DFT results

DFT-r2SCAN run on In-Ga-Zn oxide (amorphous, 1:1:2 metal atomic ratio), O atom (bonded to 1 In, 1 Ga and 1 Zn; 3.45 Å from the defect) at interstitial H (charge +1; as a hydroxyl; nearest metals Ga at 2.4 Å, Zn at 2.5 Å, Zn at 2.6 Å, Zn at 2.8 Å and Ga at 2.9 Å) (remark: such values missed their lab check; a learned potential made the glass) finished: quadrupole coupling C_Q of ¹⁷O = 4.49 MHz, field-gradient asymmetry η = 0.26
LAK on r²SCAN geometries run on a-InZnO (In:Zn = 1:3), O atom (bonded to 1 In and 3 Zn; 2.82 Å from the defect) at an O vacancy (charge 0; the missing O was bonded to 2 In and 2 Zn; nearest metals In at 1.7 Å, Zn at 2.3 Å, In at 2.5 Å, Zn at 2.6 Å and Zn at 3.1 Å) (remark: such values missed their lab check; a learned potential made the glass; it may ionize in a larger cell; includes a lasting rearrangement of the glass) finished: quadrupole coupling C_Q of ¹⁷O = 1.80 MHz